According to r²SCAN, an O atom (of a hydroxyl; neighbours In at 2.23 Å (which has 5 O), In at 2.28 Å (6 O), In at 2.52 Å (6 O); H at 0.974 Å; 0.97 Å from the defect) at interstitial H (charge +1; as a hydroxyl; nearest metals In at 2.4 Å, In at 2.6 Å, Ga at 2.9 Å, In at 3.0 Å and Ga at 3.1 Å) in non-crystalline InGaZnO4 (remark: not checked against measurements; a learned potential made the glass; without the cell's charged background, about 0.2 eV higher per unit of positive charge; with the core hole its sign may differ) has an initial-state O 1s core-level binding energy shift relative to the O average in the defect-free film of 0.86 eV and a defect-induced initial-state shift in the O 1s binding energy of the same atom of 1.41 eV.

At the transition-state theory on r2SCAN+rVV10 level, the reaction Si-H + H2O → Si-OH + H2 of one molecule with one Si-H bond in amorphous SiN:H network in which H makes up 20% of the atoms (Si44N62H26 cell) (at one typical bond of length 1.48 Å, where the Si under attack is bound to H at 1.48 Å and three N at 1.74, 1.75 and 1.78 Å, and the departing H to 1 Si) (remark: not checked against measurements; the glass is a bond-switching model; no tunnelling or back reaction) shows a log10 prefactor (s⁻¹, incl. ZPE term, 900 °C) of 12.8.

At the RPBE//rev-vdW-DF2 level, the splitting of surface-bound HI into surface-bound H and I on (112)-oriented, Si-terminated tetragonal MoSi2 predosed with oxygen to a surface density of 14.5 atoms/nm² (surface cell area 1.24 nm²) (remark: not checked against measurements; the surface itself rearranges; the layer has a lower arrangement that the search missed; may include a further rebuilding of the surface; the products may have a lower form, or attract) shows a surface reaction energy ΔE, each adsorbate in its own cell of -1.51 eV.

According to HSE06 ΔSCF on r2SCAN+rVV10 geometries, an N atom (in C6H18HfN3; bonded to 2 C and Hf; one of 2 alike) of the adsorbed product of the step O-H* + Hf(NMe2)4 → O-Hf(NMe2)3* + HNMe2 on (001)-oriented monoclinic HfO2 after surface hydroxylation (7.6 × 10¹⁴ OH/cm² in bridging sites) (surface coverage 0.95 nm⁻²) (remark: not checked against measurements; the product may have lower forms) has a N 1s core-level shift with respect to N bound to 2 C and Hf in gas-phase Hf(NMe2)4 of -0.53 eV.

At the rev-vdW-DF2 level, BuSH adsorbed on Ru(0001), with a full layer of H in fcc hollows (intact molecule, surface coverage 0.99 nm^-2) (remark: not checked against measurements) shows an adsorption energy (negative if bound) of -0.57 eV.

According to scalar-relativistic r2SCAN, an isolated pair of neutral Sr and W atoms (lowest electronic state found, classical scattering by the repulsive part of the potential, W striking Sr at rest, by laboratory energy) (remark: not checked against measurements) has a stopping cross section due to elastic nuclear collisions at 310 eV of 681 eV Å², a stopping cross section due to elastic nuclear collisions at 929 eV of 1320 eV Å², a stopping cross section due to elastic nuclear collisions at 3098 eV of 2500 eV Å² and a stopping cross section due to elastic nuclear collisions at 9294 eV of 4150 eV Å².

At the r2SCAN+rVV10 level, Mg-substituted polar orthorhombic HfO2 with Mg on 6.25% of cation sites and 3.12% of the O sites vacant to compensate it ((001) thin film under +2% biaxial strain, one quasirandom Hf30Mg2O62 supercell) shows an average transverse effective charge Z*_T of Mg of 2.26 e, an average transverse effective charge Z*_T of Hf of 5.13 e and an average transverse effective charge Z*_T of O of -2.55 e.

According to HSE06, Ti on the B site in BN (#216) (remark: less sure for a partly filled d or f shell; the host's gap may be too narrow; this method missed its lab check) has a (+/0) charge transition level above the VBM of 3.25 eV, a (+/0) charge transition level below the CBM of 2.54 eV, a (0/−) charge transition level above the VBM of 5.43 eV and a (0/−) charge transition level below the CBM of 0.36 eV.

According to PBEsol + a Boltzmann size-effect model, α-ThSi2-type LaSi2 (grain-boundary-free, perfectly rough surfaces (p = 0), orientationally averaged) (remark: not checked against measurements; its bulk resistivity comes from a calculation that missed its lab check) has a ρ_film (5 nm, 295 K) of 32.1 μΩ-cm, a ρ_film (10 nm, 295 K) of 26.0 μΩ-cm, a ρ_film (20 nm, 295 K) of 22.9 μΩ-cm and a ρ_film (50 nm, 295 K) of 21.1 μΩ-cm.

According to HISS + one-dimensional multiphonon theory with HSE06 coupling, an O monovacancy in cubic Y2O3 (#206) (total spin moment of 0 μB in the 0 charge state and 1 μB in the -1 charge state) (remark: depends on where the coupling is taken; such values missed their lab check badly, and real capture can be far faster) has a direct NMP electron capture cross section, 300 K, charge state 0 of 2.1e-18 cm².

At the DD-r2SCAN level, migration of the N_O–V_O pair in α-Al2O3 (#167) (path: the lowest for long-range travel, charge -1) (remark: not checked against measurements) shows a migration barrier E_m of 5.56 eV.

At the HSE06 (relaxed in HSE06) level, oxygen interstitial (O_i) in a-In-Ga-Zn-O with In:Ga:Zn = 3:1:1 (site relaxing to an O–O peroxide dimer in the 0 charge state, with neighbors Ga at 1.97 Å and In at 2.19 Å on one end, Zn at 2.01 Å and In at 2.20 Å on the other) (remark: a learned potential made the glass; not checked against measurements, and a related check on crystals missed; one site in one model; a lower form of another sort isn't counted) shows an effective electron–electron correlation energy U of -1.39 eV.